{"formula": "tetragonal TaAu", "sg": "P4/nmm, tetragonal", "case": "-1.2% uniaxial strain parallel to [100]", "xc": "HSE06", "remark": "without LO-TO splitting", "ω_max(Γ) [1/cm]": 186}
{"formula": "monoclinic BeCu2GeSe3S", "sg": "Cm, monoclinic", "xc": "PBEsol", "modulus of rigidity (Hill average) [GPa]": 34.30, "Young's modulus E in the Hill approximation [GPa]": 89.54, "highest phonon frequency at q = 0 for the cell used in the calculation [1/cm]": 524.6, "ΔE_mix vs. I-42m BeCu2GeS4 and I-42m BeCu2GeSe4 [meV per atom]": 3.471, "isotropic Poisson ratio (VRH)": 0.305, "speed of sound (longitudinal, polycrystalline) [km s⁻¹]": 4.856}